{"compound": "a Ga dangling bond (backed by three N) with Mg in place of the Ga near the interface of Si3N4 on the polar faces of Al0.25Ga0.75N", "system": "0.6 Å into the Al0.25Ga0.75N from interface 1, the metal face, (0001), of Al0.25Ga0.75N against Si3N4", "method": "DFT-HSE06", "remark": "one site in one model; shallow levels aren't counted; the defect moves or rebonds away from this site", "equilibrium trap charge state with the Fermi level at Ev of Al0.25Ga0.75N [e]": 0.00, "q(EF = E_CBM), Al0.25Ga0.75N [e]": -2}